Calculated properties

Compound  Case  Method  Remark  Result
gaseous Ga(O2CH)2  name: bis(formato)gallium  binary-encounter-Bethe (BEB) theory on G0W0 levels//ωB97X-D3(BJ)  this method missed its lab check  maximum total electron-impact ionization cross section 13.0 Å²
AlSb (F-43m) at 6.25% Ge occupancy of the Sb site (1.1×10²¹ Ge atoms per cm³)  neutral dopants in a periodic supercell, lattice constants fixed at the undoped r2SCAN+rVV10 values, without SOC  TASK on r2SCAN geometries  not checked against measurements  distance of E_F below the VB edge (undoped host, equal number of holes, jellium countercharge) 0.283 eV